Relaxed structures from a DFT study of interstitial Ni at the Ga core of the Frank partial of vacancy type in GaAs (F-43m)

They can include metastable forms and reference structures, such as a clean host or a free molecule. Learned potentials proposed many of the starting structures, and made any amorphous part.

The defect in the dipole's cell (As308Ga308Ni, charge -1, net moment 1 μB), relaxed in r2SCAN:
617
Lattice="21.3215 -21.2769 -1.8854 20.0624 21.2769 1.9412 0 0 16.0337" pbc="T T T"
As 23.964 -11.87 0.05
Ga 26.284 -11.036 0.028
As 26.287 -8.581 0.032
Ga 28.539 -7.62 0
As 33.069 -7.478 0.028
Ga 7.852 -6.628 0.041
As 28.528 -5.219 0.011
Ga 23.991 -4.533 0.033
As 7.903 -4.16 0.03
Ga 30.565 -3.868 0.021
As 35.273 -3.739 0.048
Ga 10.268 -3.605 -0.032
Ga 3.334 -2.953 0.031
As 24.049 -2.104 0.02
Ga 26.325 -1.284 0.006
As 3.489 -0.468 0.041
As 37.71 -0.35 0.043
As 19.103 -18.333 0.087
Ga 21.487 -17.572 0.091
As 21.579 -15.109 0.07
Ga 23.935 -14.331 0.059
Ga 16.948 -14.076 0.073
As 16.998 -11.614 0.068
Ga 19.344 -10.935 0.064
Ga 12.421 -10.382 0.073
As 19.372 -8.489 0.063
As 12.437 -7.929 0.088
Ga 21.694 -7.746 0.052
Ga 14.807 -7.376 0.059
Ga 35.266 -6.269 0.053
As 21.695 -5.306 0.053
As 14.841 -4.947 0.063
Ga 17.188 -4.322 0.072
Ga 37.625 -2.85 0.055
As 17.244 -1.905 0.101
Ga 19.559 -1.169 0.088
Ga 12.703 -0.591 0.098
Ga 29.536 -1.706 0.163
Ga 14.969 2.103 0.221
As 12.61 1.738 0.874
Ga 9.472 7.561 1.79
As 27.674 -1.969 1.924
As 7.354 6.183 1.94
As 14.101 7.63 1.914
As 9.528 10.017 1.88
Ga 11.686 11.313 1.91
Ga 27.453 -14.288 2.036
As 27.465 -11.788 2.041
Ga 29.679 -10.63 2.02
As 29.747 -8.168 2.032
Ga 25.142 -7.76 2.036
Ga 31.893 -6.831 2.046
As 25.132 -5.316 2.032
Ga 27.381 -4.376 1.972
As 31.888 -4.319 2.024
As 4.491 -3.83 2.032
Ga 6.88 -3.159 2.033
As 7.164 -0.647 2.022
As 34.069 -0.301 2.023
Ga 4.803 0.322 2.021
Ga 38.947 0.46 2.048
Ga 31.918 1.054 1.966
As 23.006 1.177 2.047
Ga 25.322 1.939 2.014
As 4.962 2.822 2.01
As 32.174 3.534 1.993
Ga 7.37 3.61 2.018
Ga 34.552 4.08 2.004
As 25.312 4.352 2.019
As 18.545 4.523 2.047
Ga 27.656 4.924 2.012
Ga 20.834 5.303 2.03
As 34.654 6.559 2.003
As 27.723 7.363 1.998
As 20.846 7.743 1.994
Ga 30.092 7.9 1.985
Ga 23.161 8.479 1.997
Ga 16.338 8.581 1.963
As 30.113 10.352 1.988
As 23.182 10.925 1.982
As 16.302 11.024 1.951
Ga 25.52 11.608 1.986
Ga 18.605 11.868 1.964
As 25.551 14.057 1.976
As 18.621 14.326 1.958
Ga 20.961 15.107 1.966
As 21.023 17.568 1.963
As 22.672 -18.401 2.101
Ga 17.944 -17.461 2.086
As 25.112 -15.143 2.067
As 18.067 -14.984 2.077
Ga 20.426 -14.26 2.076
As 20.478 -11.799 2.067
As 13.546 -11.302 2.067
Ga 22.813 -11.034 2.056
Ga 15.9 -10.69 2.071
As 22.835 -8.58 2.053
As 15.921 -8.243 2.074
As 8.948 -7.551 2.053
Ga 18.271 -7.606 2.069
Ga 11.298 -6.948 2.063
As 18.297 -5.173 2.075
As 11.315 -4.466 2.07
Ga 20.614 -4.442 2.066
Ga 13.727 -4.107 2.069
Ga 34.046 -2.968 2.057
As 20.709 -2.008 2.077
As 13.706 -1.714 2.08
Ga 23.031 -1.254 2.071
Ga 16.087 -1.077 2.092
As 16.267 1.312 2.1
Ga 18.535 2.093 2.07
Ga 14.001 5.24 2.122
As 11.573 4.732 2.53
As 12.751 1.497 3.389
As 10.85 6.863 3.66
Ga 12.905 8.244 3.894
As 12.903 10.667 3.905
As 19.962 20.88 3.946
Ga 26.273 -11.025 4.045
As 26.28 -8.562 4.046
As 12.442 -7.916 4.044
As 33.088 -7.56 4.023
Ga 28.509 -7.537 4.019
As 28.451 -5.123 4.023
Ga 24.033 -4.509 4.049
Ga 3.336 -2.956 4.027
Ga 26.555 -1.245 4.016
As 3.491 -0.472 3.999
As 37.704 -0.341 4.049
Ga 1.152 0.402 3.995
As 30.617 0.623 3.974
Ga 35.376 0.569 3.977
As 26.414 1.137 4.035
Ga 15.049 2.106 4.032
As 8.552 2.615 4.045
As 35.627 3.1 4.012
Ga 3.741 3.656 3.995
As 28.754 4.12 4.036
As 21.926 4.45 4.039
Ga 31.123 4.564 3.99
Ga 24.237 5.182 4.043
Ga 17.437 5.344 4.047
As 31.206 7.006 3.995
Ga 33.578 7.519 4.011
As 24.275 7.617 4.001
As 17.439 7.777 3.987
Ga 26.612 8.275 3.984
Ga 19.735 8.587 3.999
As 26.636 10.712 3.984
As 19.742 11.037 3.976
Ga 29.006 11.267 3.995
Ga 15.123 11.77 3.954
Ga 22.068 11.799 3.983
As 15.128 14.252 3.954
As 22.107 14.257 3.973
Ga 24.46 14.973 3.982
Ga 17.443 15.134 3.959
As 17.464 17.606 3.965
Ga 19.841 18.402 3.963
As 19.101 -18.324 4.1
Ga 21.488 -17.573 4.105
As 21.579 -15.107 4.084
Ga 23.934 -14.332 4.075
Ga 16.966 -14.057 4.08
As 23.959 -11.866 4.064
As 17.012 -11.599 4.074
Ga 19.358 -10.921 4.072
Ga 12.43 -10.368 4.058
As 19.389 -8.474 4.071
Ga 21.713 -7.732 4.061
Ga 14.809 -7.354 4.085
Ga 7.846 -6.625 4.058
Ga 35.241 -6.257 4.069
As 21.73 -5.288 4.065
As 14.837 -4.919 4.096
Ga 17.191 -4.317 4.081
As 7.889 -4.153 4.062
Ga 30.582 -3.979 4.051
As 35.193 -3.716 4.111
Ga 37.57 -2.845 4.08
As 24.217 -2.082 4.058
As 17.259 -1.901 4.074
Ga 19.578 -1.166 4.068
Ga 12.706 -0.786 4.138
Ga 8.24 0.116 4.147
As 19.581 1.265 4.097
Ga 21.887 2.013 4.055
As 15.176 4.497 4.088
Ga 10.258 -3.631 4.176
Ga 11.029 3.086 4.249
Ga 30.677 -1.655 4.728
As 10.347 -1.214 4.816
Ga 28.62 1.814 4.772
Ga 9.556 7.313 5.785
As 9.589 9.85 5.832
Ga 32.007 1.247 5.93
As 7.341 6.141 5.901
As 13.996 7.507 5.937
Ga 11.701 11.246 5.904
Ga 27.48 -14.324 6.049
As 27.463 -11.826 6.039
Ga 29.683 -10.715 5.955
As 29.696 -8.264 6.004
Ga 31.855 -7.055 6.038
As 31.812 -4.661 6.047
As 4.455 -3.845 6.04
Ga 4.656 0.341 6.029
As 4.944 2.822 5.998
Ga 7.37 3.599 6.016
As 32.186 3.673 6.027
Ga 34.583 4.102 6.031
As 25.359 4.326 6.028
Ga 27.686 5.053 6.024
Ga 20.818 5.29 6.042
As 34.674 6.58 6.022
As 27.711 7.456 6.01
As 20.858 7.734 5.998
Ga 30.099 7.912 6.01
Ga 16.247 8.511 5.98
Ga 23.171 8.479 6.001
As 30.124 10.362 6.004
As 23.183 10.923 5.988
As 16.276 10.975 5.962
Ga 25.526 11.589 5.994
Ga 18.582 11.846 5.975
As 25.551 14.043 5.988
As 18.611 14.31 5.964
Ga 20.953 15.099 5.972
As 21.023 17.563 5.963
As 22.682 -18.403 6.113
Ga 17.953 -17.447 6.107
As 25.125 -15.152 6.076
As 18.069 -14.973 6.09
Ga 20.426 -14.253 6.087
As 20.48 -11.792 6.079
As 13.535 -11.283 6.077
Ga 22.813 -11.026 6.069
Ga 15.898 -10.704 6.08
As 22.84 -8.571 6.068
As 15.924 -8.262 6.077
Ga 25.148 -7.749 6.057
As 8.962 -7.558 6.06
Ga 18.271 -7.611 6.077
Ga 11.348 -7.077 6.077
As 25.145 -5.301 6.065
As 18.298 -5.179 6.08
As 11.403 -4.651 6.084
Ga 20.615 -4.447 6.069
Ga 27.404 -4.376 6.083
Ga 13.74 -4.002 6.102
Ga 6.822 -3.16 6.063
Ga 33.753 -3.039 6.06
As 20.704 -2.016 6.07
As 27.729 -1.959 6.115
As 13.856 -1.56 6.144
Ga 23.038 -1.268 6.058
Ga 16.209 -1.033 6.09
As 6.915 -0.631 6.083
As 34.172 -0.023 6.055
Ga 38.947 0.469 6.059
As 22.973 1.163 6.056
As 16.068 1.368 6.136
Ga 25.263 1.888 6.051
Ga 18.403 2.108 6.081
As 18.516 4.535 6.07
Ga 13.902 5.061 6.074
As 12.108 3.421 6.384
Ni 32.241 -1.226 6.469
Ga 28.655 1.792 7.243
Ga 29.988 -1.736 7.314
As 10.377 -1.178 7.342
As 10.701 6.848 7.843
Ga 12.834 8.177 7.937
As 12.873 10.633 7.937
Ga 28.524 -7.607 8.043
As 7.904 -4.16 8.047
Ga 30.584 -3.972 8.03
As 35.207 -3.736 8.008
Ga 10.268 -3.606 7.985
Ga 3.335 -2.953 8.045
Ga 8.326 0.213 7.962
Ga 1.149 0.401 8.032
As 30.664 0.513 7.952
As 26.442 1.133 8.047
As 8.579 2.821 8.045
Ga 3.758 3.652 8.004
As 28.753 4.099 8.007
As 21.932 4.447 8.039
Ga 24.24 5.181 8.013
As 31.204 7.004 8.029
Ga 33.573 7.531 8.026
As 24.272 7.616 8.01
As 17.447 7.777 7.981
Ga 26.609 8.274 8.03
Ga 19.74 8.584 7.99
As 26.632 10.71 8.009
As 19.742 11.033 7.979
Ga 29 11.265 8.009
Ga 15.099 11.749 7.956
Ga 22.066 11.794 7.988
As 15.123 14.237 7.951
As 22.098 14.249 7.978
Ga 24.447 14.962 7.985
Ga 17.439 15.132 7.963
As 17.473 17.608 7.955
Ga 19.85 18.407 7.963
As 19.98 20.887 7.954
As 19.105 -18.332 8.108
Ga 21.488 -17.572 8.111
As 21.579 -15.109 8.09
Ga 23.935 -14.332 8.079
Ga 16.945 -14.078 8.095
As 23.962 -11.87 8.07
As 16.999 -11.614 8.088
Ga 26.28 -11.037 8.051
Ga 19.346 -10.932 8.083
Ga 12.421 -10.382 8.095
As 26.278 -8.58 8.059
As 19.379 -8.484 8.082
As 12.438 -7.929 8.107
Ga 21.702 -7.739 8.074
As 33.083 -7.546 8.068
Ga 14.809 -7.375 8.077
Ga 7.852 -6.628 8.058
Ga 35.246 -6.266 8.061
As 21.714 -5.296 8.076
As 28.481 -5.197 8.088
As 14.845 -4.946 8.078
Ga 24.015 -4.517 8.074
Ga 17.193 -4.32 8.084
Ga 37.571 -2.846 8.054
As 24.147 -2.088 8.085
As 17.257 -1.904 8.104
Ga 26.452 -1.255 8.101
Ga 19.578 -1.172 8.079
Ga 12.7 -0.59 8.111
As 3.486 -0.468 8.057
As 37.7 -0.339 8.064
Ga 35.387 0.617 8.105
As 19.583 1.259 8.053
Ga 21.885 2.01 8.057
As 35.638 3.129 8.059
As 15.118 4.512 8.117
Ga 31.116 4.563 8.054
Ga 17.393 5.347 8.078
Ga 14.964 2.111 8.233
Ga 10.73 4.347 8.159
As 12.607 1.739 8.888
Ga 9.471 7.553 9.806
As 14.096 7.636 9.943
As 9.525 10.005 9.89
Ga 29.683 -10.636 10.029
Ga 31.889 -6.81 10.042
As 4.491 -3.83 10.046
Ga 6.88 -3.158 10.049
Ga 34.054 -2.959 10.039
As 7.164 -0.646 10.039
Ga 4.803 0.321 10.036
Ga 31.904 0.995 10.025
As 4.962 2.821 10.026
As 32.162 3.494 10.029
Ga 7.37 3.607 10.034
As 25.309 4.351 10.039
Ga 27.654 4.917 10.027
Ga 20.832 5.302 10.039
As 7.353 6.178 9.956
As 34.647 6.558 10.036
As 27.724 7.358 10.016
As 20.845 7.743 10.007
Ga 30.092 7.899 10.035
Ga 23.159 8.479 10.009
Ga 16.336 8.578 9.98
As 30.113 10.351 10.02
As 23.181 10.925 9.996
As 16.301 11.02 9.965
Ga 11.7 11.268 9.955
Ga 25.52 11.608 10.003
Ga 18.603 11.867 9.979
As 25.552 14.057 9.992
As 18.621 14.325 9.969
Ga 20.96 15.107 9.98
As 21.025 17.568 9.971
As 22.675 -18.403 10.118
Ga 17.931 -17.481 10.109
As 25.113 -15.145 10.085
As 18.056 -15.001 10.097
Ga 20.417 -14.27 10.094
Ga 27.454 -14.29 10.053
As 20.471 -11.808 10.086
As 27.466 -11.791 10.06
As 13.536 -11.316 10.089
Ga 22.806 -11.041 10.076
Ga 15.89 -10.702 10.091
As 22.828 -8.586 10.077
As 15.915 -8.253 10.092
As 29.753 -8.177 10.053
Ga 25.136 -7.766 10.068
Ga 18.264 -7.614 10.086
As 8.946 -7.548 10.071
Ga 11.297 -6.947 10.08
As 25.127 -5.322 10.08
As 18.29 -5.179 10.09
As 11.314 -4.465 10.086
Ga 20.606 -4.447 10.081
Ga 27.38 -4.39 10.102
As 31.883 -4.291 10.059
Ga 13.726 -4.107 10.083
As 20.686 -2.012 10.082
As 13.705 -1.714 10.089
Ga 22.997 -1.251 10.074
Ga 16.085 -1.076 10.092
As 34.086 -0.298 10.05
Ga 38.948 0.46 10.063
As 23.006 1.179 10.063
As 16.265 1.313 10.109
Ga 25.328 1.939 10.056
Ga 18.533 2.093 10.077
Ga 34.538 4.078 10.055
As 18.543 4.523 10.059
Ga 14 5.245 10.145
As 27.653 -1.979 10.153
As 11.574 4.732 10.551
As 12.751 1.497 11.403
As 10.849 6.864 11.681
Ga 29.517 -1.706 11.91
Ga 12.906 8.241 11.935
As 17.468 17.605 11.946
Ga 3.336 -2.957 12.042
As 3.494 -0.473 12.016
Ga 1.156 0.4 12.011
As 30.53 0.489 12.01
Ga 15.05 2.103 12.046
As 35.614 3.058 12.047
Ga 3.743 3.655 12.012
Ga 31.116 4.479 12.048
As 31.2 6.945 12.03
Ga 33.56 7.503 12.041
As 24.269 7.623 12.015
As 17.44 7.775 12.003
Ga 26.608 8.274 11.999
Ga 19.735 8.586 12.013
As 12.905 10.664 11.96
As 26.634 10.712 12
As 19.742 11.035 11.99
Ga 29.003 11.271 12.018
Ga 15.126 11.764 11.969
Ga 22.067 11.798 11.997
As 15.132 14.244 11.953
As 22.107 14.257 11.986
Ga 24.46 14.973 11.997
Ga 17.445 15.133 11.969
Ga 19.843 18.401 11.966
As 19.963 20.879 11.964
As 19.103 -18.337 12.115
Ga 21.488 -17.578 12.122
As 21.575 -15.114 12.101
Ga 23.931 -14.337 12.092
Ga 16.933 -14.098 12.098
As 23.955 -11.874 12.082
As 16.99 -11.633 12.091
Ga 26.27 -11.038 12.065
Ga 19.337 -10.945 12.09
Ga 12.423 -10.372 12.075
As 26.277 -8.582 12.069
As 19.368 -8.497 12.089
As 12.436 -7.92 12.061
Ga 21.691 -7.753 12.082
Ga 28.514 -7.591 12.053
As 33.07 -7.483 12.053
Ga 14.803 -7.359 12.101
Ga 7.844 -6.621 12.074
Ga 35.266 -6.269 12.07
As 21.694 -5.312 12.087
As 28.512 -5.201 12.075
As 14.829 -4.924 12.111
Ga 23.991 -4.538 12.084
Ga 17.181 -4.321 12.093
As 7.887 -4.15 12.079
Ga 30.555 -3.862 12.065
As 35.272 -3.738 12.059
Ga 37.625 -2.848 12.075
As 24.047 -2.109 12.105
As 17.235 -1.904 12.081
Ga 26.327 -1.295 12.094
Ga 19.545 -1.163 12.069
As 37.709 -0.348 12.067
Ga 35.358 0.519 12.05
As 26.385 1.105 12.075
As 19.568 1.267 12.107
Ga 21.872 2.019 12.063
As 8.552 2.615 12.062
As 28.73 4.102 12.054
As 15.178 4.495 12.106
As 21.919 4.455 12.052
Ga 24.227 5.191 12.056
Ga 17.438 5.342 12.063
Ga 10.258 -3.63 12.193
Ga 12.71 -0.786 12.152
Ga 8.241 0.116 12.164
Ga 11.03 3.085 12.267
As 10.349 -1.213 12.833
Ga 28.603 1.801 12.801
Ga 9.557 7.319 13.803
As 9.595 9.863 13.847
As 7.343 6.145 13.919
Ga 11.685 11.296 13.941
Ga 29.717 -10.68 13.975
As 29.777 -8.209 14.022
Ga 4.657 0.342 14.046
Ga 31.916 0.849 14.025
As 4.946 2.823 14.016
As 32.146 3.405 14.033
Ga 7.371 3.601 14.034
Ga 34.514 4.027 14.046
As 25.339 4.338 14.043
Ga 27.669 5.052 14.036
As 34.638 6.519 14.04
As 14.004 7.497 13.965
As 27.705 7.454 14.024
As 20.857 7.735 14.015
Ga 30.096 7.897 14.023
Ga 16.252 8.509 13.999
Ga 23.168 8.482 14.018
As 30.12 10.352 14.019
As 23.181 10.925 14.004
As 16.28 10.973 13.979
Ga 25.524 11.589 14.01
Ga 18.585 11.845 13.991
As 25.55 14.044 14.005
As 18.613 14.309 13.976
Ga 20.955 15.098 13.987
As 21.023 17.562 13.973
As 22.686 -18.402 14.13
Ga 17.93 -17.48 14.114
As 25.131 -15.146 14.092
As 18.054 -14.999 14.104
Ga 20.414 -14.268 14.101
Ga 27.489 -14.31 14.065
As 20.471 -11.805 14.094
As 27.484 -11.807 14.054
As 13.525 -11.297 14.09
Ga 22.806 -11.035 14.085
Ga 15.887 -10.717 14.094
As 22.835 -8.579 14.083
As 15.912 -8.275 14.093
Ga 25.144 -7.751 14.071
As 8.96 -7.556 14.074
Ga 18.257 -7.622 14.093
Ga 11.346 -7.076 14.093
Ga 31.893 -6.794 14.052
As 25.152 -5.304 14.075
As 18.275 -5.19 14.096
As 11.401 -4.65 14.101
Ga 20.586 -4.456 14.087
Ga 27.417 -4.362 14.068
As 31.894 -4.286 14.057
Ga 13.739 -4.003 14.119
As 4.452 -3.845 14.058
Ga 6.82 -3.159 14.081
Ga 34.063 -2.959 14.066
As 20.614 -2.023 14.089
As 27.756 -1.943 14.071
Ga 22.911 -1.256 14.08
Ga 16.208 -1.035 14.11
As 6.916 -0.631 14.1
As 34.125 -0.338 14.056
Ga 38.956 0.457 14.072
As 22.94 1.172 14.07
Ga 25.227 1.906 14.055
Ga 18.399 2.107 14.099
As 18.515 4.534 14.088
Ga 13.906 5.052 14.097
Ga 20.817 5.291 14.06
As 13.855 -1.561 14.162
As 16.067 1.365 14.152
As 12.108 3.417 14.404
Ga 28.609 1.803 15.279
As 10.378 -1.177 15.36
As 10.701 6.854 15.86
As 12.873 10.646 15.95
Ga 8.327 0.213 15.98
Ga 1.154 0.401 16.05
As 30.543 0.49 16.039
As 26.394 1.115 16.033
As 35.615 3.055 16.048
Ga 3.763 3.655 16.021
As 28.734 4.107 16.019
Ga 31.117 4.496 16.01
Ga 24.234 5.189 16.033
As 31.199 6.957 16.021
Ga 33.559 7.515 16.031
As 24.267 7.622 16.029
As 17.451 7.777 16.001
Ga 12.832 8.185 15.951
Ga 26.606 8.275 16.044
Ga 19.743 8.584 16.01
As 26.63 10.711 16.025
As 19.743 11.033 15.998
Ga 28.998 11.267 16.018
Ga 15.105 11.752 15.973
Ga 22.067 11.795 16.007
As 15.132 14.239 15.967
As 22.097 14.251 15.997
Ga 24.446 14.962 16.003
Ga 17.45 15.128 15.979
As 17.491 17.602 15.97
Ga 19.863 18.404 15.98
As 19.99 20.883 15.971
Ga 35.358 0.515 16.067
As 19.574 1.261 16.077
Ga 21.874 2.015 16.079
As 8.58 2.823 16.062
As 15.125 4.502 16.135
As 21.928 4.451 16.061
Ga 17.396 5.345 16.098
Ga 10.729 4.35 16.173
